Relaxed structures from a DFT study of the step AlMe3 → AlMe2* + Me* on bare Ru(0001)

They can include metastable forms, forms that only their symmetry keeps from distorting, and reference structures, such as a clean host or a free molecule. Many lattices were held, and may come from another functional. Learned potentials proposed many of the starting structures, and made any amorphous part.

A slab (1 Al, 3 C, 9 H and 64 Ru atoms), relaxed in r2SCAN+rVV10 with the first 32 atoms held:
77
Lattice="10.788 0 0 -5.394 9.3427 0 0 0 21" pbc="T T F"
Ru 0 1.557 4.75
Ru 2.697 1.557 4.75
Ru 5.394 1.557 4.75
Ru 8.091 1.557 4.75
Ru -1.348 3.893 4.75
Ru 1.348 3.893 4.75
Ru 4.045 3.893 4.75
Ru 6.743 3.893 4.75
Ru -2.697 6.228 4.75
Ru 0 6.228 4.75
Ru 2.697 6.228 4.75
Ru 5.394 6.228 4.75
Ru -4.045 8.564 4.75
Ru -1.348 8.564 4.75
Ru 1.348 8.564 4.75
Ru 4.045 8.564 4.75
Ru 1.348 0.779 6.876
Ru 4.045 0.779 6.876
Ru 6.743 0.779 6.876
Ru 9.44 0.779 6.876
Ru 0 3.114 6.876
Ru 2.697 3.114 6.876
Ru 5.394 3.114 6.876
Ru 8.091 3.114 6.876
Ru -1.348 5.45 6.876
Ru 1.348 5.45 6.876
Ru 4.045 5.45 6.876
Ru 6.743 5.45 6.876
Ru -2.697 7.786 6.876
Ru 0 7.786 6.876
Ru 2.697 7.786 6.876
Ru 5.394 7.786 6.876
Ru 0.011 1.548 9.005
Ru 2.706 1.548 9.005
Ru 5.4 1.555 8.995
Ru 8.099 1.555 9.007
Ru -1.333 3.894 8.999
Ru 1.349 3.894 8.986
Ru 4.059 3.883 8.992
Ru 6.749 3.886 8.995
Ru -2.687 6.223 9.003
Ru 0.007 6.234 9.003
Ru 2.694 6.232 9.002
Ru 5.409 6.222 9.015
Ru -4.042 8.564 9.008
Ru -1.344 8.559 8.982
Ru 1.369 8.555 8.975
Ru 4.057 8.559 9.001
Ru 4.064 0.748 11.048
Ru 1.355 0.764 11.049
Ru 6.735 0.766 11.05
Ru 9.44 0.773 11.047
Ru -0.023 3.06 11.037
Ru 5.417 3.108 11.043
Ru 8.093 3.074 11.037
Ru 4.082 5.471 11.031
Ru 6.723 5.458 11.04
Ru -2.693 7.803 11.047
Ru 5.402 7.78 11.05
Ru 0.008 7.869 11.05
Ru 2.688 3.121 11.071
Ru -1.38 5.416 11.139
Ru 1.416 5.382 11.14
Ru 2.707 7.796 11.051
H 2.658 3.383 12.951
C 2.048 4.373 12.969
Al -0.017 6.402 13.057
H 8.098 4.555 13.183
C -1.752 5.098 13.371
H 2.721 5.015 13.549
H 1.221 4.062 13.622
H -1.13 4.396 13.942
H -2.064 5.913 14.042
C 0.502 6.754 14.906
H 1.505 7.189 14.946
H -0.184 7.476 15.362
H 0.494 5.853 15.528

A slab (1 Al, 3 C, 9 H and 64 Ru atoms), relaxed in rev-vdW-DF2 with the first 32 atoms held:
77
Lattice="10.788 0 0 -5.394 9.3427 0 0 0 21" pbc="T T F"
Ru 0 1.557 4.75
Ru 2.697 1.557 4.75
Ru 5.394 1.557 4.75
Ru 8.091 1.557 4.75
Ru -1.348 3.893 4.75
Ru 1.348 3.893 4.75
Ru 4.045 3.893 4.75
Ru 6.743 3.893 4.75
Ru -2.697 6.228 4.75
Ru 0 6.228 4.75
Ru 2.697 6.228 4.75
Ru 5.394 6.228 4.75
Ru -4.045 8.564 4.75
Ru -1.348 8.564 4.75
Ru 1.348 8.564 4.75
Ru 4.045 8.564 4.75
Ru 1.348 0.779 6.876
Ru 4.045 0.779 6.876
Ru 6.743 0.779 6.876
Ru 9.44 0.779 6.876
Ru 0 3.114 6.876
Ru 2.697 3.114 6.876
Ru 5.394 3.114 6.876
Ru 8.091 3.114 6.876
Ru -1.348 5.45 6.876
Ru 1.348 5.45 6.876
Ru 4.045 5.45 6.876
Ru 6.743 5.45 6.876
Ru -2.697 7.786 6.876
Ru 0 7.786 6.876
Ru 2.697 7.786 6.876
Ru 5.394 7.786 6.876
Ru 2.705 1.549 9.011
Ru 0.01 1.551 9.01
Ru 5.399 1.555 8.999
Ru 8.096 1.556 9.013
Ru -1.333 3.894 9.005
Ru 1.349 3.895 8.994
Ru 4.058 3.885 8.998
Ru 6.748 3.887 8.999
Ru -2.688 6.225 9.008
Ru 0.006 6.233 9.009
Ru 2.692 6.232 9.008
Ru 5.407 6.222 9.02
Ru -4.042 8.564 9.013
Ru -1.346 8.561 8.986
Ru 1.367 8.558 8.981
Ru 4.055 8.559 9.005
Ru 4.083 5.472 11.047
Ru 1.354 0.767 11.065
Ru 4.061 0.754 11.063
Ru 6.735 0.767 11.065
Ru 9.439 0.773 11.063
Ru -0.023 3.061 11.054
Ru 2.689 3.119 11.085
Ru 5.416 3.108 11.059
Ru 8.092 3.076 11.053
Ru 6.723 5.459 11.056
Ru -2.693 7.803 11.064
Ru 2.706 7.795 11.067
Ru 5.401 7.781 11.065
Ru 0.007 7.863 11.06
Ru -1.378 5.419 11.157
Ru 1.413 5.387 11.156
H 2.67 3.371 12.974
C 2.061 4.371 12.984
Al -0.014 6.419 13.088
H 8.081 4.529 13.191
C -1.766 5.085 13.383
H 1.224 4.067 13.641
H 2.742 5.022 13.561
H -1.134 4.381 13.958
H -2.09 5.906 14.055
C 0.498 6.777 14.949
H 1.51 7.215 14.98
H -0.194 7.507 15.402
H 0.491 5.87 15.578

A slab (1 Al, 3 C, 9 H and 64 Ru atoms), relaxed in PBEsol with the first 32 atoms held:
77
Lattice="10.788 0 0 -5.394 9.3427 0 0 0 21" pbc="T T F"
Ru 0 1.557 4.75
Ru 2.697 1.557 4.75
Ru 5.394 1.557 4.75
Ru 8.091 1.557 4.75
Ru -1.348 3.893 4.75
Ru 1.348 3.893 4.75
Ru 4.045 3.893 4.75
Ru 6.743 3.893 4.75
Ru -2.697 6.228 4.75
Ru 0 6.228 4.75
Ru 2.697 6.228 4.75
Ru 5.394 6.228 4.75
Ru -4.045 8.564 4.75
Ru -1.348 8.564 4.75
Ru 1.348 8.564 4.75
Ru 4.045 8.564 4.75
Ru 1.348 0.779 6.876
Ru 4.045 0.779 6.876
Ru 6.743 0.779 6.876
Ru 9.44 0.779 6.876
Ru 0 3.114 6.876
Ru 2.697 3.114 6.876
Ru 5.394 3.114 6.876
Ru 8.091 3.114 6.876
Ru -1.348 5.45 6.876
Ru 1.348 5.45 6.876
Ru 4.045 5.45 6.876
Ru 6.743 5.45 6.876
Ru -2.697 7.786 6.876
Ru 0 7.786 6.876
Ru 2.697 7.786 6.876
Ru 5.394 7.786 6.876
Ru 2.7 1.545 8.98
Ru 8.1 1.544 8.979
Ru 0.008 1.554 8.986
Ru 5.402 1.558 8.975
Ru -1.32 3.887 8.976
Ru 1.336 3.888 8.978
Ru 4.069 3.882 8.968
Ru 6.735 3.883 8.971
Ru -2.685 6.23 8.982
Ru 0.006 6.238 8.963
Ru 2.699 6.232 8.983
Ru 5.401 6.236 8.986
Ru -4.046 8.558 8.994
Ru -1.348 8.556 8.963
Ru 1.365 8.555 8.965
Ru 4.062 8.559 8.992
Ru 1.346 0.768 11.012
Ru 4.061 0.761 11.006
Ru 6.731 0.762 11.007
Ru 9.449 0.767 11.011
Ru 0.003 3.069 11.025
Ru 2.694 3.113 11.028
Ru 5.395 3.051 11.001
Ru 8.1 3.113 11.028
Ru 4.03 5.46 11.028
Ru 6.766 5.459 11.029
Ru -2.679 7.823 11.024
Ru 2.698 7.824 11.022
Ru 5.395 7.802 11.018
Ru 0.002 7.862 11.013
Ru -1.422 5.395 11.092
Ru 1.427 5.397 11.09
C -2.694 4.674 12.68
C 2.694 4.673 12.681
H 2.84 3.532 12.904
H 7.949 3.532 12.903
H 3.753 5.131 12.899
H 7.031 5.13 12.895
Al 0.003 6.392 12.969
H -2.175 4.979 13.612
H 2.169 4.977 13.61
C -0.004 6.209 14.923
H 0.019 5.153 15.247
H -0.906 6.678 15.354
H 0.871 6.72 15.364
